Compound	Symmetry	Case	Theory	Remark	Result
Ta3Nb2MoC6	P3m1, No. 156	-	DFT-r2SCAN	-	average volume per atom 11.1 Å³/atom
Mo2WAl	P4/mmm, No. 123	-	DFT-r2SCAN	-	B_0 236 GPa
BaCdSb2	P4/nmm, No. 129	-	DFT-PBEsol	without LO-TO splitting	highest phonon wavenumber at q = 0 (without LO–TO splitting) 155 cm⁻¹
Ti2Au2AlGa	P-4m2, No. 115	-	DFT-HSE06	-	elastic constant C33 184.5 GPa; elastic constant C44 78.58 GPa; Poisson's ratio (Hill) 0.309; speed of sound (longitudinal, polycrystalline) 4.910 km/s; polycrystalline shear wave velocity 2.583 km/s; elastic Debye temperature θ_D 325.5 K
LaCoGe6	P4/mmm, No. 123	-	DFT-r2SCAN	doubtful	density of electronic states g(E) within roughly 0.2 eV on either side of the Fermi level 0.540 states/eV per atom
K2GeBr6	I4/m, No. 87	-	LAK	-	computed direct band gap 1.483 eV
C4H12Br4CuN2	C2/c, No. 15	-	PBEsol+DMFT	-	highest long-lived on-site d-electron moment in the paramagnetic (PM) phase 0.088 Bohr magnetons; max. instantaneous d moment 0.341 Bohr magnetons; m*/m_band 1.034
Zr3W2	I4/mmm, No. 139	-	DFT-HSE06	without LO-TO splitting	highest phonon wavenumber at q = 0 (without LO–TO splitting) 223 cm⁻¹
Ca4Au2O	P2_1/m, No. 11	-	DFT-r2SCAN	-	crystal density 5.152 g/cm^3; mean nearest-neighbour (NN) spacing 2.431 angstrom; lattice parameter a 6.717 angstrom; lattice parameter b 6.965 angstrom; cell length c 8.239 angstrom; ∠(a, c) of the conventional cell 107.5 °
SnHg2Zn3Se6	C2	-	DFT-PBEsol	-	crystal density 7.815 g/cm^3; mean nearest-neighbour (NN) spacing 2.662 angstrom; lattice parameter a 6.774 angstrom; lattice parameter b 11.70 angstrom; cell length c 6.772 angstrom; ∠(a, c) of the conventional cell 109.6 °
CoPt2Ni5	I4/mmm, No. 139	+1.5% uniaxial strain along [001], other dimensions held	DFT-r2SCAN	-	density of electronic states g(E) within roughly 0.2 eV on either side of the Fermi level 1.033 states/eV per atom; spin polarization near the Fermi level -65.78 %; maximum spin magnetic moment on a single atom 2.117 Bohr magnetons
Ca4Ni4Pb	C2/m, No. 12	-	DFT-HSE06	-	density of electronic states g(E) within roughly 0.2 eV on either side of the Fermi level 0.408 states/eV per atom
In2Al2NAs3	Amm2, No. 38	+2.25% shear strain between [100] and [001]	DFT-HSE06	-	computed band gap 0.00 eV
SrCa3Pt2Pd	R3m, No. 160	R3m order with 50% unlike pairs	DFT-PBEsol	-	density of electronic states g(E) within roughly 0.4 eV on either side of the Fermi level 0.311 states/eV per atom
LaYFe2CGe2	Cm, No. 8	+1% uniaxial strain along [100]	DFT-r2SCAN	-	computed band gap 0.00 eV
AsTe	Fm-3m	-0.5% uniaxial strain along [001]	DFT (LDA)	-	density of electronic states g(E) within roughly 0.2 eV on either side of the Fermi level 0.493 states/eV per atom; average band velocity magnitude at E_F 15.88 10⁵ m/s; strain energy E_s 0.275 meV per atom; uniaxial stress σ (positive in tension) -0.761 GPa